Formula & Symmetry & System & Theory & Result \\
\hline
poitevinite (CuSO4·H2O) & - & - & r2SCAN+U+rVV10 & theoretical least direct gap 2.55 eV \\
monoclinic Ir3Sr2O8 & C2/m & Ir-193 Mossbauer data & r²SCAN & mean isomer shift against Ir metal -0.78 mm/s \\